Simulation summary

r²SCAN predicts that chalcopyrite TlCuSe2 has an interband ε2 (3 eV) of 3.5 and an interband ε2 (5 eV) of 6.3.